Crystal, Symmetry, observed, Functional, Remark, Result
CaZnSbH, "R-3m, rhombohedral", -, HSE06, -, lattice parameter a 4.380 angstrom; lattice parameter c 30.63 angstrom; density 4.467 g/cm3; average nearest-neighbour interatomic distance 2.253 angstrom; shortest nearest-neighbor distance 1.722 angstrom
BaNi2P2O8, "R-3, rhombohedral", "a = 4.81, c = 23.22 Å (4.2 K)", PBEsol, not the ground state, lattice parameter a 4.772 angstrom; lattice parameter c 23.22 angstrom